DFT results

With hybrid DFT (HSE06), we obtain for cubic Al1 Cs2 H6 Tl1 (Fm-3m) a calculated least direct gap of 2.65 eV.
With hybrid DFT (HSE06), we obtain for rhombohedral Al1 Te3 Th1 (R-3) a calculated least direct gap of 1.30 eV.